Simulation summary

Formula, System, Method, Remark, Result
the reaction MoOI2* → MoOI* + I* on Mo(110) precovered with 10.7 O per nm², 1.12 nm² cell, harmonic transition-state theory on RPBE//rev-vdW-DF2, "the layer rearranges into a higher form than its reference, and a lower one may exist; an adsorbed state may be short-lived; the layer has a lower arrangement that the search missed; the barrier may be too high, as the path starts above the reactants' lowest state; no saddle, and the path may rise further", log10 of the forward rate constant in s⁻¹ (200 °C) -9.7; log10 of the forward rate constant in s⁻¹ (300 °C) -5.9; log10 of the forward rate constant in s⁻¹ (400 °C) -3.2
surface reaction Al(CH3)Cl_ads → Al(CH3)_ads + Cl_ads on single-crystal Ru(0001), -, harmonic transition-state theory on rev-vdW-DF2, this method missed its lab check on barriers, "log10 of the forward rate constant in s⁻¹ (200 °C) 12.2; log10 of the forward rate constant in s⁻¹ (300 °C) 12.2; log10 of the forward rate constant in s⁻¹ (400 °C) 12.2; log10 of the backward rate constant in s⁻¹ (300 °C, per site at unit coverages) 8.6"
Rh–ring bond cleavage in Rh(cyclo[CCHCHCHCH])(C2H4)2* on Rh(211) to give adsorbed Rh(C2H4)2 and adsorbed cyclo[CCHCHCHCH], -, harmonic transition-state theory on RPBE//rev-vdW-DF2, "no saddle, and the path may rise further", log10 of the forward rate constant in s⁻¹ (200 °C) 7.7; log10 of the forward rate constant in s⁻¹ (300 °C) 8.8; log10 of the forward rate constant in s⁻¹ (400 °C) 9.6
the reaction O2* → 2 O* on Ir(111) precovered with 2.9 PF3 per nm², 1.03 nm² cell, harmonic transition-state theory on rev-vdW-DF2, this method missed its lab check on clean surfaces' barriers, "log10 of the forward rate constant in s⁻¹ (200 °C) 11.8; log10 of the forward rate constant in s⁻¹ (300 °C) 12.0; log10 of the forward rate constant in s⁻¹ (400 °C) 12.2; log10 of the backward rate constant in s⁻¹ (300 °C, per site at unit coverages) -7.4"